Calculated properties

Compound, Space group, Case, Functional, Spin-up minus spin-down electron count in the atom's Voronoi cell [electrons], Atomic d spin population ρ_d (PAW sphere) [electrons]
ordered Hf0.5Zr0.5O2, "Pc, monoclinic", "pair made of W replacing Hf and Sr replacing Hf, polar orthorhombic phase, Hf and Zr in alternate (001) planes, charge -2, spin 1, about C1 symmetry, nucleus: Hf with 7 O at 2.04 to 2.25 Å, 3.49 Å from the atom with the most spin", HSE06, 0.003, 0.002